Calculated properties

With DFT (PBEsol), we obtain for barium strontium titanium oxide (Ba2SrTi3O9) (Cmmm) (+1% (001) biaxial strain, out-of-plane dimension fixed) an average in-plane stress (tensile positive) of 4.114 GPa.
With DFT (PBEsol), we obtain for HfO2 (P42/nmc) (+2% biaxial strain in the (110) plane, other dimensions held) an average in-plane stress (tensile positive) of 8.694 GPa.
With DFT (PBEsol), we obtain for ordered Ge0.5Si2.5N4 (Pm) (biaxial ε_∥ = -2%, (001) plane) an average in-plane stress (tensile positive) of -9.223 GPa.
Calculations on SnPbSeTe (P21/m) (biaxial ε_∥ = -1.2%, (100) plane) with DFT (PBEsol) yield an average in-plane stress (tensile positive) of -1.099 GPa.
With DFT (PBEsol), we obtain for orthorhombic ZnGeN2 (Pna21) (biaxial ε_∥ = +1.5%, (001) plane) (remark: doubtful) an average in-plane stress (tensile positive) of 5.732 GPa.
Calculations on LaSiGeTaO8 (I-4m2) (+1.5% (100) biaxial strain, out-of-plane dimension fixed) with DFT (PBEsol) yield an average in-plane stress (tensile positive) of 6.949 GPa.
Calculations on zirconium tungsten vanadium oxide (Zr2WVO8) (Cmmm) (-1.5% (001) biaxial strain, out-of-plane dimension fixed) with MACE-MPA-0 (machine-learned potential) yield an average in-plane stress (tensile positive) of -5.840 GPa.
Calculations on ZrCuHg2 (F-43m) (+3% biaxial strain in the (001) plane) with DFT (PBEsol) (remark: doubtful) yield an average in-plane stress (tensile positive) of 2.404 GPa.
With DFT (PBE), we obtain for scandium indium gallium nitride (Sc4InGaN6) (C2/m) (biaxial ε_∥ = -3%, (001) plane) an average in-plane stress (tensile positive) of -12.18 GPa.
Calculations on TaTe4 (P4/mcc) (-3.6% biaxial strain in the (001) plane) with DFT (PBEsol) yield an average in-plane stress (tensile positive) of -4.710 GPa.
With DFT (PBE), we obtain for AlPO4 tridymite (P63mc) (biaxial ε_∥ = -2.4%, (0001) plane) an average in-plane stress (tensile positive) of -5.123 GPa.
Calculations on hafnium zirconium titanium oxide (Hf2ZrTiO8) (P-42m) (-4.5% (001) biaxial strain, out-of-plane dimension fixed) with DFT (PBE) yield an average in-plane stress (tensile positive) of -30.13 GPa.
Calculations on ScIn2GaO6 (R3) (+3% biaxial strain in the (0001) plane) with DFT (PBE) yield an average in-plane stress (tensile positive) of 9.318 GPa.
Calculations on ordered Ga0.75Al0.25As (Pm) (+2% (001) biaxial strain, out-of-plane dimension fixed) with DFT (PBEsol) yield an average in-plane stress (tensile positive) of 3.237 GPa.
Calculations on copper oxide (CuO) (P42/mmc) (biaxial ε_∥ = -3%, (001) plane) with DFT (PBE) (remark: doubtful) yield an average in-plane stress (tensile positive) of -5.691 GPa.
Calculations on cadmium aluminum indium oxide (Cd2AlIn3O8) (R-3m) (biaxial ε_∥ = +3.6%, (0001) plane) with DFT (PBE) yield an average in-plane stress (tensile positive) of 8.105 GPa.
With DFT (PBEsol), we obtain for the Au-Cu-In compound AuCuIn8 (C222) (biaxial ε_∥ = -4.5%, (001) plane) an average in-plane stress (tensile positive) of -3.171 GPa.
With DFT (PBE), we obtain for indium gallium aluminum antimonide (InGa3AlSb5) (Imm2) (biaxial ε_∥ = -1.2%, (001) plane) an average in-plane stress (tensile positive) of -0.891 GPa.
Calculations on the Ga-Al compound GaAl2 (P-3m1) (biaxial ε_∥ = +2.4%, (0001) plane) with BLYP (remark: doubtful: the k-mesh, or the interpolation on it, may be too coarse) yield an average in-plane stress (tensile positive) of 1.117 GPa.
Calculations on brannerite-type ZnV2O6 (biaxial ε_∥ = -2.4%, (001) plane) with r2SCAN meta-GGA yield an average in-plane stress (tensile positive) of -4.845 GPa.
With DFT-LDA, we obtain for Cd3Hg2S2Te3 (Cm) (+3% (001) biaxial strain, out-of-plane dimension fixed) an average in-plane stress (tensile positive) of 2.945 GPa.
With r2SCAN meta-GGA, we obtain for cubic BaTiO3 (biaxial ε_∥ = +1.6%, (001) plane) an average in-plane stress (tensile positive) of 5.107 GPa.
With r2SCAN meta-GGA, we obtain for scandium tantalum vanadium oxide (Sc2TaVO8) (I-4) (biaxial ε_∥ = +3%, (001) plane) an average in-plane stress (tensile positive) of 10.08 GPa.
Calculations on ZrCo6Ge3Si3 (P-6m2) (+2% biaxial strain in the (0001) plane, other dimensions held) with DFT (PBEsol) yield an average in-plane stress (tensile positive) of 8.048 GPa.